We ran r2SCAN+rVV10 on the reaction Ti-O + NH3 → Ti-NH2 + H-O of one molecule with one Ti-O bond in non-crystalline TiSi<sub>2</sub>O<sub>6</sub> (before the molecule arrives, at one 1.82 Å bond selected for its low-energy transition state, attacked Ti coordinated to 4 O, leaving O to 2 Ti at 131° to that bond) (remark: a learned potential made the glass) and found that its Bader effective charge of the Ti being attacked is 2.29 e and its q<sub>Bader</sub>(leaving O) is -1.12 e. When the reaction Ti-O + H2 → Ti-H + H-O of one molecule with one Ti-O bond in non-crystalline SrTiO<sub>3</sub> (at one 1.98 Å bond picked for a low transition state, with the attacked Ti bonded to 5 O, and the leaving O to 3 Ti and 1 Sr at angles of 96°, 107° and 156° to the bond, with the molecule beside it, before it reacts) is calculated with r2SCAN+rVV10 (remark: a learned potential made the glass; other bonds change too), the Bader effective charge of the Ti being attacked is 2.22 e, the q<sub>Bader</sub>(leaving O) is -1.27 e, the Bader charge of the molecule-derived attacking H is 0.03 e and the Bader charge of the transferred hydrogen is -0.07 e. When the reaction Ti-O + H2S → Ti-SH + H-O of one molecule with one Ti-O bond in non-crystalline TiO<sub>2</sub> (in the pre-reactive complex formed at one typical 1.96 Å bond, where the Ti to be attacked has 6 O neighbours in the host and the leaving O binds 3 Ti at 99° and 102° to that bond) is calculated with r2SCAN+rVV10 (remark: a learned potential made the glass; other bonds change too), the Bader effective charge of the Ti being attacked is 2.27 e, the q<sub>Bader</sub>(leaving O) is -1.12 e, the Bader charge of the sulfur from the molecule is 0.11 e and the Bader charge of the transferred hydrogen is 0.04 e.